Computed values

crystal & symmetry & case & functional & remark & conduction-band effective mass [m₀] & experiment \\
\hline
zinc-blende InP & F-43m & at 3 GPa & LDA & - & 0.06 & InP (F-43m) at ambient pressure: electron mass = 0.08 m_e (300 K) \\
zinc-blende aluminum arsenide & #216 & - & r2SCAN & - & 0.31 & electron mass = 0.35 m_e (zincblende, 300 K) \\
NaInO$_2$ (sodium indate) & #166 & ε_[0001] = -2.25%, uniaxial & PBE+D4 & - & 0.27 & - \\
HfSiC$_2$ & #160 & - & PBEsol & doubtful & 0.46 & - \\
ZrCO$_4$ & #141 & - & LDA & doubtful & 1.69 & - \\
zinc-blende silicon carbide & - & uniaxial strain ∥ [110]: +2.4%, transverse dimensions constant & MS2 & doubtful: the result may have an error that comes from the set-up or the analysis & 0.30 & unstrained SiC (zincblende, F-43m): electron mass = 0.31 m_e \\
SrS & Fm-3m & on the lattice of BaS & PBEsol & - & 0.46 & - \\
antifluorite Rb2Se & Fm-3m & -2.25% biaxial strain in the (001) plane & LDA & - & 0.30 & - \\
antifluorite lithium oxide & - & (001)-plane biaxial strain: -1% & LDA & - & 0.49 & - \\
antifluorite Li2S & Fm-3m & - & r2SCAN & - & 0.40 & - \\
calcite CaCO3 & R-3c & - & PBE+D3(BJ) & doubtful & 1.93 & - \\
CsLuS$_2$ & #166 & - & PBEsol & - & 0.42 & - \\
CsAu (cesium auride) & #221 & ε_[001] = -2.4%, uniaxial & PBEsol+D3 & doubtful & 0.22 & - \\
famatinite-type InGa3P4 & I-42m & - & PBEsol & doubtful & 0.11 & - \\
antifluorite potassium selenide & - & fixed K$_2$S cell & PBEsol & - & 0.31 & - \\
AlBN2 & P-4m2 & +4.5% shear strain between [001] and [100] & PBE & - & 0.41 & - \\